Calculated properties

[rev-vdW-DF2] amorphous Si3N4 with 4.3 NH2 and 4.3 NH per nm², band of the Si-N stretch of NH2 bonded to Si (mixed with the motion of the slab's own bonds; wag of NH2 bonded to Si; 6 modes per cell), 1.2 nm² cell (remark: one small patch, and a learned potential made the glass): bond length averaged over the stretching bonds = 1.743 angstrom
[PBEsol+SOC + Landauer transport] asymmetric 61.9° grain boundary (1 -5 5)/(-7 -1 1) (Σ17) in fcc Ir (remark: the same calculation in r2SCAN missed its lab check): specific resistance = 0.519 fΩ m², mean probability of electron backscattering at the interface = 49.9 %, Landauer conductance per unit cross-sectional area = 0.9620 ×10¹⁵ S/m²
[DFT (r2SCAN)] Lu-substituted wurtzite AlN (8.33% cation-site substitution), (0001) thin film under +1% biaxial strain, one quasirandom Al44Lu4N48 supercell (remark: not checked against measurements): clamped static relative permittivity perpendicular to the c axis = 8.38, c-axis static dielectric constant, strain-clamped = 10.23
[r2SCAN+rVV10] 3-atom Mo cluster adsorbed on Si(111) whose top Si atoms each carry one CH3, without surface reaction (remark: this method missed its lab check; rests on an intact structure that is metastable against reacting with the surface; the flat form isn't level): energy of the heaped or upright form less the flat-lying form = -0.07 eV
[LAK on r2SCAN geometries] amorphous gallium zinc oxide with an atomic Ga:Zn ratio of 5:1, Ga atom (bonded to 4 O; to 5 O without the defect; 2.22 Å from the defect) at an O vacancy holding two H (charge +2; as one H on metal and a hydroxyl; the missing O was bonded to 3 Ga; nearest metals Ga at 1.8 Å, Ga at 1.9 Å, Ga at 2.2 Å, Ga at 3.4 Å and Ga at 3.7 Å) (remark: such values missed their lab check; a learned potential made the glass): NQCC C_Q for Ga-71 = 23.3 MHz
[PBEsol on r2SCAN+rVV10 geometries] t-PbTiO3 with V_O at the 180° DW on (100), epitaxially strained to SrTiO3 (a and b fixed), charge state q = +2, defect at fractional coordinates (0, 0.5, 0.5) of the non-polar parent cell, one defect per 65 Å² of wall, planar wall motion (remark: not checked against measurements; uncorrected for its images' field, which can attract the wall): easier-direction activation barrier for a domain-wall step across the defect = 0.224 eV, barrier to the wall stepping through the defect in the less favourable direction = 0.425 eV, overall energy barrier for the domain wall to pass the defect, easier direction = 0.596 eV, ΔE_barrier for the DW to pass the defect, overall, harder direction = 0.597 eV
[DD-r2SCAN] diamond-cubic Ge (Fd-3m), Ge interstitial (Ge_i), minimum-energy configuration at every charge state: V_rel (q = +2, E_F = VBM) = 24.9 Å³, relaxation volume at charge +2, Fermi level at the bottom of the conduction band = 40.4 Å³, strain derivative of the defect formation energy, dE_f/dε, for biaxial tension in the (001) plane, q = +2, E_F at the VBM = -149 meV/%, first derivative of the defect formation energy with respect to tensile strain, [110] uniaxial stress, q = +2, Fermi level pinned at the top of the valence band = -73 meV/%
[transition-state theory with Eckart tunneling on ωB97M-V//ωB97X-D3(BJ)] gas-phase silylation Pt(CH3)2(cod) + Si2H6 → Pt(SiH3)(CH3)(cod) + SiH3CH3, cod: 1,5-cyclooctadiene (remark: not checked against measurements): log₁₀ of the second-order rate constant (cm³ molecule⁻¹ s⁻¹) in the infinite-pressure limit at 100 °C = -25.9, log₁₀ of the second-order rate constant (cm³ molecule⁻¹ s⁻¹) in the infinite-pressure limit at 200 °C = -23.8, log₁₀ of the second-order rate constant (cm³ molecule⁻¹ s⁻¹) in the infinite-pressure limit at 300 °C = -22.3, log₁₀ of the second-order rate constant (cm³ molecule⁻¹ s⁻¹) in the infinite-pressure limit at 400 °C = -21.3